S<sub>7</sub>Te (space group P2<sub>1</sub>), light: 450, lifetime: 1, gap: G0W0, bands: semilocal / a photovoltaic cell's simulation (drift-diffusion, with G0W0's gap and AMSET on r²SCAN's bands) / power conversion efficiency under 450 nm laser illumination 0.00 %
InLiSe<sub>2</sub> (space group R-3m) / a photovoltaic cell's simulation (drift-diffusion, with HSE06's gap and AMSET on r²SCAN's bands) / power conversion efficiency under 450 nm laser illumination 29.5 % / fill factor (FF) under a 450 nm laser 80 % / I<sub>sc</sub> per watt of incident laser power at 450 nm 348 mA/W / PV cell open circuit voltage under laser light (λ = 450 nm) 1.06 V